Calculated properties

Within TASK on r²SCAN+rVV10 geometries, Re-doped 2H-MoS2 (P63/mmc) with 4.17% of Mo sites substituted (7.7×10²⁰ cm⁻³) (layered bulk, periodic dopants (q = 0), undoped r2SCAN+rVV10 cell, w/o SOC) (remark: not checked against measurements; the sampled k-points may miss some valleys) is found to have a Fermi level above the conduction band edge (undoped host with as many electrons in jellium) of 0.035 eV.